crystal & system & theory & remark & Gibbs energy barrier at 25 °C (largest rise from the reactants or any minimum reached first) [kJ/mol] & log10 of the Eyring rate per bond in s⁻¹ (25 °C, 1 mol/L of preassociated etchant) \\
\hline
Ge–Si bond cleavage in Ge(OH)$_3$-SiH$_3$ (SiGe cluster model) by HF$_2$⁻ and NH$_4$⁺ in aqueous solution & associative reaction path, 1 M etchant as a preformed complex, 3 added explicit waters & ωB97M-V/SMD//B3LYP-D4 & this method missed its lab check; ωB97M-V's barriers for Ge and SiGe are far above those from measured etch rates & 162.2 & -15.6 \\